First-principles data

* Ca2Pd2In (#15): r2SCAN+rVV10 volumetric mass density 6.00 g/cm3, formation energy with respect to competing phases -35 meV atom⁻¹, cohesive energy 3.94 eV atom⁻¹, DOS at the Fermi level 0.28 per eV per atom